tetragonal Re₂NiO₆ (No. 136) by r²SCAN => density ρ 9.45 g/cc, decomposition energy ΔE_d (compound minus competing phases) 29 meV/atom, atomisation energy per atom 5.66 eV per atom, electronic DOS g(E_F) 0.25 per eV per atom
rhombohedral Mg₈Si₇PoF₄₈(21̄1̄3) slab (No. 148) by r²SCAN (remark: perhaps lowered by a distortion) => surface energy σ 0.84 J/m^2
monoclinic Sr₂BeSO₆H₂F₂ (No. 5) by derived from a search for surface states (r²SCAN) (remark: may differ on a face or cut of like energy) => semilocal E_g(surface)/E_g(bulk) 90 %
rhombohedral AlInO₃ (No. 160) by HSE06 => calculated bandgap energy 3.93 eV
monoclinic Co₃Ge₂O₅Cl₄ (No. 8) by r²SCAN+U+rVV10 => cell volume per atom 15.5 Å³/atom
trigonal Zr₂Te₇ (No. 162) by r²SCAN+rVV10 => cell volume per atom 32.6 Å³/atom
LaPa3N4 (Cmmm), (021) surface by r²SCAN => surface energy σ 1.49 J/m^2
tetragonal Ta₁₇Se₄S₃ (No. 99) by r²SCAN => magnetization M 0.00 μB per atom
cubic Ni₃Hf₃Sb₄(110) slab (No. 220), spin polarisation off by r²SCAN => ionisation energy 4.67 eV
orthorhombic Co₃O₅C (No. 38) by r²SCAN+rVV10 => site magnetic moment (max.) 2.27 μ_B, μ_0M_s 0.00 T, lowest energy among non-FM spin configurations, referenced to FM -111 meV per magnetic atom
monoclinic TlGa₃B₄O₁₂ (No. 13) by r²SCAN+rVV10 => shear modulus G 87 GPa, modulus of elasticity 228 GPa
gadolinium orthoaluminate perovskite by r²SCAN => E_f -3.58 eV per atom [observed: formation enthalpy -1785 kJ/mol (perovskite, 298 K)]
orthorhombic BiAgK₄Se (No. 74), neutral V_Ag, silver-rich environment by r²SCAN+rVV10 => E_form 0.92 eV
orthorhombic Hg₅Rh₁₂Sc₉ (No. 65) by r²SCAN => magnetization M 0.00 μB per atom
tetragonal YZnPO₈S (No. 119) by r²SCAN+U, scaled to measurement => E_em(Mn²⁺) from r²SCAN+U 2.44 eV
trigonal Sb₄As₂Te₂Se (No. 164) by r²SCAN+rVV10 => Wulff-averaged surface energy 0.34 J/m^2, surface area fraction of the dominant form on the equilibrium crystal shape 48 %, ECS flatness 2.25, elongation of the Wulff shape 1, Wulff shape sphericity Ψ 0.83, 5 nm particle formation energy 0.005 eV per atom